- single As vacancy near where HfO2 meets the In-terminated (001) face of InAs, interface 1, upper (001) surface of InAs, cation-terminated, adjoining HfO2: site 1.9 Å within InAs, bonded to 4 In: HISS (remark: one site in one model; shallow levels aren't counted) stable charge state at the VBM of InAs 3 e, favored charge state under n-type-limit conditions, EF = EC of InAs 1 e